Calculations on Ga2InPd2Sc in P-3m1, trigonal with N12 (remark: doubtful: it includes the strain energy of another functional's geometry) yield a formation enthalpy of -0.67 eV per atom. With HSE06 hybrid DFT, we obtain for ordered Ga0.75Al0.25Sb0.75As0.25 in Cm, monoclinic (remark: doubtful: it includes the strain energy of another functional's geometry) a formation enthalpy of -0.29 eV per atom. With DFT-LDA, we obtain for ordered WOI2.5Br1.5 in P1, triclinic (remark: doubtful: it includes the strain energy of another functional's geometry) a formation enthalpy of -1.12 eV per atom. Calculations on GaZn2Rh4Ti in P4/mmm, tetragonal with MS-PBEl (remark: doubtful: it includes the strain energy of another functional's geometry) yield a formation enthalpy of -0.76 eV per atom. Calculations on Sc8Zr2ZnHg in I4/mmm with HSE06 hybrid DFT yield a formation enthalpy of -0.12 eV per atom. With DFT (PBEsol), we obtain for RePtTi2 in P4/mmm, tetragonal a formation enthalpy of -0.71 eV per atom. With HSE06 hybrid DFT, we obtain for LaScOs in P4/nmm a formation enthalpy of -0.24 eV per atom. Calculations on Cd4ZnHgSe6 in Cm with DFT-LDA yield a formation enthalpy of -0.49 eV per atom. Calculations on ordered InAs0.6Sb0.4 in R3m, rhombohedral with MS0 (remark: doubtful: it includes the strain energy of another functional's geometry) yield a formation enthalpy of -0.18 eV per atom. Calculations on SrB2SiS6 in P1, triclinic with MACE-MPA-0 (machine-learned potential) yield a formation enthalpy of -0.83 eV per atom. Calculations on Mo2TiTa in C2/m, monoclinic with r2SCAN meta-GGA yield a formation enthalpy of -0.07 eV per atom. With DFT-LDA, we obtain for ordered AlP0.4As0.6 in I-4m2, tetragonal a formation enthalpy of -0.52 eV per atom. With HSE06 hybrid DFT, we obtain for TaTlK2Se4 in I-42m, tetragonal a formation enthalpy of -1.06 eV per atom. Calculations on ordered CuGa0.5Al0.5SSe in C2, monoclinic with r2SCAN meta-GGA yield a formation enthalpy of -0.75 eV per atom. With BEEF-vdW, we obtain for Nb3ZrC2N2 in P3m1, trigonal a formation enthalpy of -0.66 eV per atom. With HSE06 hybrid DFT, we obtain for Fe2Na2OS2 in I4/mmm, tetragonal a formation enthalpy of -1.23 eV per atom. With rMS-RPBEl, we obtain for ordered Sc0.5In0.25Al0.25N in R-3m, rhombohedral a formation enthalpy of -0.99 eV per atom. Calculations on Zn2SnCdTe4 in I-4, tetragonal with r2SCAN+rVV10+SOC yield a formation enthalpy of -0.32 eV per atom. With r2SCAN meta-GGA, we obtain for KSrZr2O6 in P4/mmm a formation enthalpy of -3.10 eV per atom. Calculations on Zn3Zr2Nb in P4/mmm, tetragonal with r2SCAN+rVV10 yield a formation enthalpy of -0.20 eV per atom. With r2SCAN meta-GGA, we obtain for PbInN in P4/nmm a formation enthalpy of 0.45 eV per atom. With HSE06 hybrid DFT, we obtain for YLiS2 in P-3m1, trigonal a formation enthalpy of -1.99 eV per atom. Calculations on half-Heusler SnPdTi with DFT-LDA yield a formation enthalpy of -0.66 eV per atom. With N12, we obtain for NiVSrAs2 in I-4m2, tetragonal a formation enthalpy of -0.68 eV per atom. Calculations on Pd4YMg3 in P4/mmm, tetragonal with OFR2 yield a formation enthalpy of -0.71 eV per atom. With PET-OMAD-S (machine-learned potential), we obtain for Ge6SiC in Pm a formation enthalpy of 0.27 eV per atom. With r2SCAN meta-GGA, we obtain for CsH2As in C2, monoclinic a formation enthalpy of -0.33 eV per atom. Calculations on V3S5Se in Cm, monoclinic with r2SCAN+rVV10 yield a formation enthalpy of -1.05 eV per atom. Calculations on MgBeGe2P4 in I-4 with MS1 yield a formation enthalpy of -0.33 eV per atom. With HSE06 hybrid DFT, we obtain for Zn2MgGe3 in Cmmm, orthorhombic a formation enthalpy of 0.16 eV per atom. Calculations on BaAs2Te4 in R-3m with DFT-LDA yield a formation enthalpy of -0.42 eV per atom. Calculations on Zn2PtRhTi2 in P-6m2, hexagonal with PET-OMat-S (machine-learned potential) yield a formation enthalpy of -0.58 eV per atom.